| compound | symmetry | method | shear modulus [GPa] | Young's modulus [GPa] | experimental value |
|---|---|---|---|---|---|
| lutetium sesquitelluride | C2/m | r²SCAN+D4 | 18 | 45 | - |
| Al23Ge6RuO48 | Pm | r2SCAN | 102 | 259 | - |
| intermetallic Ta4Co3Au2 | I4/mmm | r2SCAN | 69 | 186 | - |
| Rb7Ga(BF4)Br7 | R3m | r²SCAN+rVV10 | 7 | 19 | - |
| MgHfZr4N6 (magnesium hafnium zirconium nitride) | P-3m1 | r2SCAN | 148 | 368 | - |
| Cd3SbI3 | Cmc21 | r²SCAN+rVV10 | 7 | 19 | - |
| NbNiB (niobium nickel boride) | Cmcm | r2SCAN | 149 | 374 | - |
| Sc14Sn4B18N3 | P-3m1 | PBEsol | 124 | 292 | - |
| SrCuC (strontium copper carbide) | P-3m1 | r2SCAN | 29 | 72 | - |
| intermetallic LuNi | Pnma | r2SCAN | 31 | 85 | - |
| FeTaSb7(BF4)7F36 | Pm | r²SCAN+rVV10 | 10 | 25 | - |
| CoFe3N4 (cobalt iron nitride) | P-43m | r2SCAN | 55 | 148 | - |
| Sc4GeS2 | Cmcm | r2SCAN | 52 | 132 | - |
| CaSc8In22TcS48 | R3 | r2SCAN | 30 | 81 | - |
| Ac3AlTe6 (actinium aluminum telluride) | P21212 | r2SCAN | 22 | 56 | - |
| K10H(CH3)(CN2)4 | P-1 | r²SCAN+rVV10 | 13 | 35 | - |
| trisilicon tetranitride | P63/m | r2SCAN | 110 | 276 | Si3N4 (hexagonal): Young's modulus 310 GPa; Si3N4 (β, P63/m): shear modulus 126 GPa (ceramic, isotropic polycrystal) |
| Ca2FeGaO6 (calcium iron gallium oxide) | P21/c | r²SCAN+rVV10 | 94 | 242 | - |
| Zr3AlGe2Si3 | Fdd2 | r2SCAN | 87 | 212 | - |
| La2GeSb | P42/mmc | r²SCAN+rVV10 | 22 | 58 | - |
| Dy5Lu3Ir2In2 | F-43m | r2SCAN | 34 | 88 | - |
| intermetallic La4Ni3Ir | Pmm2 | r2SCAN | 15 | 42 | - |
| P2O5 | P41212 | r2SCAN | 83 | 213 | P2O5 (amorphous): shear modulus 12.1 GPa, Young's modulus 31.4 GPa |
| antiperovskite Ca3SnO | Pm-3m | r2SCAN | 52 | 121 | - |
| KBeAs (potassium beryllium arsenide) | P63/mmc | r²SCAN+rVV10 | 35 | 83 | - |
| Hf3C (hafnium carbide) | R-3m | r2SCAN | 81 | 203 | - |
| Ti11Ta7Sn9C12 (titanium tantalum tin carbide) | Cm | r2SCAN | 98 | 243 | - |
| rhombohedral copper(I) ferrite | - | r2SCAN | 49 | 134 | - |
| Pr32RuBi15Sb15Te | Pm-3m | r²SCAN+rVV10 | 34 | 86 | - |
| Ni6Cu12O (nickel copper oxide) | P21/m | r2SCAN | 55 | 147 | - |
| Ni2Mo3O12 (nickel molybdenum oxide) | C2/c | r²SCAN+U | 25 | 62 | - |
| CeHf7O16 (cerium hafnium oxide) | P1 | r2SCAN | 105 | 270 | - |